Compound, Case, Theory, Remark, Areal density of contacts between oxygen in the film and tantalum in the electrode [per nm²], d_min(O_film–Ta_electrode) [angstrom], Average O(film)–Ta(electrode) contact distance [angstrom], Areal density of contacts between hafnium in the film and tantalum in the electrode [per nm²], d_min(Hf_film–Ta_electrode) [angstrom], Average Hf(film)–Ta(electrode) contact distance [angstrom]
ferroelectric Pca2_1 Hf0.5Zr0.5O2(001) film sandwiched between Ta-terminated TaN(111) electrodes under short-circuit conditions, "8 cation planes thick, ordered alloy, rock-salt TaN strained to fit the film, abrupt single-domain model, polarization counted from cubic fluorite, with 1/2 O removed for each outermost cation at its top interface, polarized away from the top interface, at the interface that the polarization points away from", r2SCAN+rVV10, not checked against measurements; an electrode reconstructed, 11.4, 2.12, 2.18, 13.9, 2.94, 3.40